Formula; Symmetry; System; Theory; Remark; Result
α-Al2O3; R-3c, No. 167; tungsten interstitial (W(i)), charge +1, spin 1/2, about Ci symmetry, nucleus: O with 4 Al at 1.87 to 2.20 Å and 1 W at 2.13 Å, 2.13 Å from the atom with the most spin, mean of 2 alike; HSE06; -; "smallest-magnitude principal value of the ¹⁷O hyperfine tensor 5.19 MHz; ¹⁷O A-tensor eigenvalue of intermediate magnitude -6.57 MHz; largest-magnitude principal value of the ¹⁷O hyperfine tensor 7.06 MHz; A_iso^core(¹⁷O) 1.78 MHz"
InGaZnO4 (amorphous); -; "In atom (bonded to 6 O; to 5 O without the defect; 3.93 Å from the defect) at interstitial H (charge -1; as H on metal; nearest metals Ga at 1.6 Å, In at 2.1 Å, In at 2.7 Å, Zn at 3.3 Å and In at 3.4 Å)"; r2SCAN; "such values missed their lab check, which had only other elements; a learned potential made the glass; usually not the lowest form at this charge; the sign means little, as η is near 1"; "¹¹⁵In NQCC (C_Q) -230 MHz; electric-field-gradient (EFG) asymmetry η 0.97"
acid dissociation [Rh(OH)3(H2O)3] ⇌ [Rh(OH)4(H2O)2]⁻ + H⁺ in water; -; -; PBE0-D3(BJ)/SMD//B3LYP-D4 with no outer waters and a literature proton hydration energy; "the same calculation in ωB97M-V/SMD missed its lab check; the method's mean absolute error on like measurements is 4.1 log units"; ionisation constant pKa at 25 °C 12.6
clean Ru(0001); -; "reaction HfCp(NMe2)3 → C11H22HfN3* + H* (by C-H scission; HfCp(NMe2)3 = (cyclopentadienyl)tris(dimethylamido)hafnium) at a full inhibitor layer of trichloro(propyl)silane (bound by Si(nPr)Cl3 → SiC3H7Cl* + 2 Cl*; 1.3 per nm²), 1.57 nm² cell"; r²SCAN+rVV10; "not checked against measurements; the inhibitors move aside, over an unknown barrier"; "energy of the transition state with respect to the separated reactants -1.48 eV; activation barrier from the adsorbed state 1.19 eV; change in transition-state energy on inhibition, inhibited minus uninhibited, most favourable site on each surface 1.58 eV; energy change of reaction from isolated reactants to adsorbed products -2.09 eV"
180° polarization domain wall on the (010) plane of orthorhombic HfO2 (space group No. 29, Pca2_1); -; with the tetragonal pattern reversed and the polar layers shifted by half a cell, at +1% biaxial strain across the polar axis; r²SCAN+rVV10; -; "l_av(Hf), domain interior 2.153 Å; average bond length of Hf at the domain wall 2.153 Å; mean bond length of Hf at the moving wall's transition state 2.157 Å"
gas-phase dissociative electron attachment e⁻ + MeNHNH2 → NH2NHCH2⁻ (as loosely held pieces) + H; -; parent molecule: methylhydrazine; CCSD(T)//ωB97X-D3(BJ); not checked against measurements; thermodynamic energy threshold E_thr at 0 K 2.41 eV
otherwise clean silicon (001)-(2×1) surface; -; reaction Cl* + H* → HCl(g) (recombinative desorption) at neighbouring atoms of two dimers in one row (Si-Cl and C-H), 2.36 nm² cell; HSE06-D3(BJ)//r²SCAN+rVV10; "r2SCAN+rVV10 missed its lab check on barriers; a higher saddle may lie on the way; a state with two lone dangling bonds may have a lower, spin-polarized form; other bonds change too; the surface rearranged as it relaxed"; "energy barrier 2.62 eV; activation energy of the reverse reaction starting from the adsorbed products 0.06 eV; overall energy barrier including desorption (largest rise from any state to a later one) 2.85 eV"
tris(N,N'-diisopropylformamidinato)yttrium adsorbed on α-cristobalite SiO2(101) with 4.9 single silanols per nm²; -; coverage 0.61 per nm², intact; ωB97M-V//r²SCAN+rVV10; the same calculation in r2SCAN+rVV10 missed its lab check; adsorption energy E_ads (negative = exothermic) -1.29 eV
Nb(CH3)2 surface species on a NbSi2(10-12) slab with silicon termination; -; -; rev-vdW-DF2; "this method missed its lab check; a bond is so stretched that an adsorbate may be little more than its pieces"; energy of formation from Nb(s), CH4(g) and H2(g) 0.64 eV
single Na adatom on a free-standing pristine GaSe monolayer; -; where it lands, in a periodic sheet of 64 atoms; r²SCAN+rVV10; the spin state depends on the k-mesh; "HOMO energy relative to the vacuum level on the atom's side -2.91 eV; absolute LUMO level on the vacuum scale, atom side -2.75 eV"
hydroxylated monoclinic ZrO2(-111) facet bearing 4.5 bridging OH groups per square nanometer; -; "reaction [C4H9O]* + Ru(tmm)(CO)3 → [C4H9O]Ru(tmm)(CO)2* + CO (Ru(tmm)(CO)3 = tricarbonyl(trimethylenemethane)ruthenium) at a full inhibitor layer of butanal (bound by butanal + H* → C4H9O*; 3.0 per nm²), less one molecule per cell,, 1.33 nm² cell, gas at 10 Pa"; transition-state theory on HSE06-D3(BJ)//r²SCAN+rVV10; "not checked against measurements; an unconfirmed saddle; the separated products may be too high; with estimated vibrations"; "log10(r_net / s⁻¹) per site at 150 °C, competing reactions neglected -14.5; log10(r_net / s⁻¹) per site at 250 °C, competing reactions neglected -12.0; log10(r_net / s⁻¹) per site at 350 °C, competing reactions neglected -10.2"
Ga2O3 (amorphous); -; "O atom (bonded to 3 Ga; to 4 Ga without the defect; 3.96 Å from the defect) at an O vacancy holding one H (charge -1; as H on metal; the missing O was bonded to 3 Ga; nearest metals Ga at 1.1 Å, Ga at 1.6 Å, Ga at 2.5 Å, Ga at 3.1 Å and Ga at 3.4 Å)"; LAK on r²SCAN geometries; "such values missed their lab check; a learned potential made the glass; metals trap two of the electrons, and in HSE06 such forms are almost never as stable as charge +1"; ¹⁷O quadrupolar coupling constant C_Q 3.26 MHz